[LC-ωPBE-D3(BJ)/SMD//B3LYP-D4] the aqueous cleavage of the Si-N bond of Si(NH2)F2-NH2 (a cluster model of silicon nitride) by HF with H3O⁺, 3 further explicit waters, etchant at 1 mol/L, its parts already together, associative path (remark: this method missed its lab check; the change with temperature is unreliable; ωB97M-V's Si-N barriers are far below those from measured etch rates): log10(k_Eyring/s⁻¹) per bond at 80 °C with 1 mol/L pre-associated etchant = 0.8
[PBE0-D3(BJ)/SMD//B3LYP-D4] aqueous cleavage of the Si-N bond of Si(NH2)2-NH in the ring Si(NH2)2NH(SiH2NH)2 (a cluster model of silicon nitride) by water, in neat water with 3 additional explicit waters, associative route (remark: this method missed its lab check; the change with temperature is unreliable; ωB97M-V's Si-N barriers are far below those from measured etch rates): lg(k/s⁻¹) per bond from Eyring theory in pure H2O at 80 °C = 0.6, lg(k/s⁻¹) per bond from Eyring theory in pure H2O at 160 °C = 1.3
[LC-ωPBE-D3(BJ)/SMD//B3LYP-D4] wet-etch step in which liquid water breaks the Si-C bond of Si(OH)3-CH2SiH3 (cluster model for SiC or SiCO), direct reaction in pure water with 2 more waters included explicitly, no intermediate adduct (remark: this method missed its lab check; the change with temperature is unreliable): lg(k/s⁻¹) per bond from Eyring theory in pure H2O at 80 °C = -18.5, lg(k/s⁻¹) per bond from Eyring theory in pure H2O at 160 °C = -14.4
[PBE0-D3(BJ)/SMD//B3LYP-D4] the aqueous cleavage of the Si-Cl bond of SiCl(OH)2-Cl by F⁻, 3 further explicit waters, etchant at 1 mol/L, associative path (remark: this method missed its lab check; the change with temperature is unreliable): log10(k_Eyring/s⁻¹) per bond at 80 °C with 1 mol/L etchant = 6.1
[ωB97M-V/C-PCM//B3LYP-D4] Al-N bond breaking by H2O in the water-solvated Al(OH)2(H2O)-NHAl(OH)2(H2O) cluster model of AlN, microsolvated by 3 additional waters, hydrolysis in pure water (remark: this method missed its lab check; the change with temperature is unreliable; the metal has fewer neighbors than in many solids, so may react far more easily than its film; the metal may hold too few waters; ωB97M-V's barriers on metals are below measured ones; forms with a further bridge, which can be much lower, were left out): lg(k/s⁻¹) per bond from Eyring theory in pure H2O at 80 °C = 4.1, lg(k/s⁻¹) per bond from Eyring theory in pure H2O at 160 °C = 5.2
[r2SCAN-D4/SMD//B3LYP-D4] Mo–O bond cleavage in MoO2(OH)-OMoO2OH (MoO3 cluster model) by HF2⁻ and NH4⁺ in aqueous solution, explicit solvation by 3 extra waters, 1 molar etchant in preassociated form, bond from metal to entering group formed first (remark: this method missed its lab check; the change with temperature is unreliable; the metal has fewer neighbors than in many solids, so may react far more easily than its film; the metal may hold too few waters; ωB97M-V's barriers on metals are below measured ones; forms with a further bridge, which can be much lower, were left out): log10(k_Eyring/s⁻¹) per bond at 80 °C with 1 mol/L pre-associated etchant = 9.9
[ωB97M-V/C-PCM//B3LYP-D4] aqueous cleavage of the Si-O bond of Si(CH3)(OCH3)(CH2OC(O)(C(CH3)(=CH2)))-OCH3 by acid hydrolysis with H3O⁺, with 3 extra explicit water molecules and 1 M etchant, via an associative route (remark: this method missed its lab check; the change with temperature is unreliable; probably too high, as the hydronium must stay beside the bond): log10(k_Eyring/s⁻¹) per bond at 80 °C with 1 mol/L etchant = 0.6, log10(k_Eyring/s⁻¹) per bond at 160 °C with 1 mol/L etchant = 1.0
[LC-ωPBE-D3(BJ)/SMD//B3LYP-D4] aqueous oxidation of the Si-H bond of SiH(SiH3)2-H (a cluster model of silicon) by H2O2 with HF, microsolvated by 3 additional waters, 1 M etchant with its components preassociated, oxidation in a single step (remark: this method missed its lab check; the change with temperature is unreliable; B3LYP-D4 and ωB97M-V disagree, so the saddle may be misplaced): log10(k_Eyring/s⁻¹) per bond at 80 °C with 1 mol/L pre-associated etchant = -16.1
[PBE0-D3(BJ)/SMD//B3LYP-D4] the aqueous oxidation of the Si-Si bond of Si(SiH3)F2-SiH3 (a cluster model of silicon) by H2O2 with H3O⁺, 3 further explicit waters, etchant at 1 mol/L, its parts already together, multistep oxidation (remark: this method missed its lab check; the change with temperature is unreliable): log10(k_Eyring/s⁻¹) per bond at 80 °C with 1 mol/L pre-associated etchant = 0.8
[PBE0-D3(BJ)/SMD//B3LYP-D4] aqueous-phase scission of the germanium–silicon bond in GeH(SiH3)F-SiH3 (a molecular model for SiGe) by the F⁻ ion, with 3 extra explicit water molecules and 1 M etchant, via an associative route (remark: this method missed its lab check; the change with temperature is unreliable; ωB97M-V's barriers for Ge and SiGe are far above those from measured etch rates): log10(k_Eyring/s⁻¹) per bond at 80 °C with 1 mol/L etchant = -10.6
[r2SCAN-D4/SMD//B3LYP-D4] Si–N bond rupture upon NH3 attack on the silicon nitride model compound SiF3-NHSiH3 in aqueous media, with 3 extra explicit water molecules and 1 M etchant, via an associative route (remark: this method missed its lab check; the change with temperature is unreliable; ωB97M-V's Si-N barriers are far below those from measured etch rates): log10(k_Eyring/s⁻¹) per bond at 80 °C with 1 mol/L etchant = 5.1
[r2SCAN-D4/SMD//B3LYP-D4] Ti–N bond cleavage in Ti(OH)3-NHTi(OH)3 (a cluster model of an oxidized titanium nitride surface) by HCl in aqueous solution, explicit solvation by 3 extra waters, 1 molar etchant in preassociated form, bond from metal to entering group formed first (remark: this method missed its lab check; the change with temperature is unreliable; the metal has fewer neighbors than in many solids, so may react far more easily than its film; the metal may hold too few waters; ωB97M-V's barriers on metals are below measured ones; forms with a further bridge, which can be much lower, were left out): log10(k_Eyring/s⁻¹) per bond at 80 °C with 1 mol/L pre-associated etchant = 11.2
[r2SCAN-D4/SMD//B3LYP-D4] the aqueous cleavage of the Si-O bond of Si(OSiH3)(OH)2-OSiH3 (a cluster model of SiO2) by HF, no further explicit waters, etchant at 1 mol/L, associative path (remark: this method missed its lab check; the change with temperature is unreliable): log10(k_Eyring/s⁻¹) per bond at 80 °C with 1 mol/L etchant = -2.0
[PBE0-D3(BJ)/SMD//B3LYP-D4] hydrolytic scission of the Si–N linkage of Si(OSiH3)(NH2)2-NHSiH3, a molecular model of silicon oxynitride, facilitated by H3PO4 in aqueous medium, with 3 extra explicit water molecules and 1 M etchant, via an associative route (remark: this method missed its lab check; the change with temperature is unreliable; probably overstates the barrier, as another protonated group would leave first; ωB97M-V's Si-N barriers are far below those from measured etch rates): log10(k_Eyring/s⁻¹) per bond at 80 °C with 1 mol/L etchant = 0.1, log10(k_Eyring/s⁻¹) per bond at 160 °C with 1 mol/L etchant = 2.7
[PBE0-D3(BJ)/SMD//B3LYP-D4] Si-O bond breaking by H2O in the water-solvated Si(OH)3-OSi(OH)3 cluster model of SiO2, in neat water with 4 additional explicit waters, associative route (remark: this method missed its lab check; the change with temperature is unreliable): lg(k/s⁻¹) per bond from Eyring theory in pure H2O at 80 °C = 0.1, lg(k/s⁻¹) per bond from Eyring theory in pure H2O at 160 °C = 0.2
[PBE0-D3(BJ)/SMD//B3LYP-D4] the aqueous cleavage of the In-N bond of [In(OH)3-NH2]⁻ (a cluster model of InN in an alkali) by H2O2 (keeping its O-O bond), 3 further explicit waters, etchant at 1 mol/L, a path on which the metal first binds the new group (remark: this method missed its lab check; the change with temperature is unreliable; the metal has fewer neighbors than in many solids, so may react far more easily than its film; the metal may hold too few waters; ωB97M-V's barriers on metals are below measured ones): log10(k_Eyring/s⁻¹) per bond at 80 °C with 1 mol/L etchant = 7.9